Sc2MgC in P-3m1 | DFT-r2SCAN | shear modulus: 42 GPa | Young's modulus: 104 GPa
GdPdAs in Pnma | DFT-r2SCAN (remark: the magnetic order is undecided) | largest atomic moment: 7.04 μB | magnetisation: 1.39 T | size of the spin polarisation at Fermi level: 48 % | lead of parallel spins over the best other order: 0.0 meV per magnetic atom
Ba3LaCu3NiO8 in C2/c | DFT-r2SCAN | formation energy: -2.04 eV/atom
LiEuAlF6 in F-43m | DFT-HSE06 | band gap by HSE06: 4.51 eV
caesium hydride in Pm-3m | DFT-HSE06 | calculated least direct gap: 3.65 eV; vs experiment: CsH (Fm-3m): band gap 4.4 eV (at zero pressure)
NaMnSi2O6 pyroxene | r²SCAN+U+rVV10 | density: 3.63 g/cm³ | energy above competing phases: -35 meV/atom; vs experiment: density 3.61 g/cm³ (namansilite (pyroxene))
Li2Mn2OSe2 in I4/mmm | DFT-r2SCAN | density: 4.26 g/cm³ | cohesive energy: 3.86 eV/atom
La2Ni2Se in R-3m | r²SCAN+rVV10 | formation energy: -1.05 eV/atom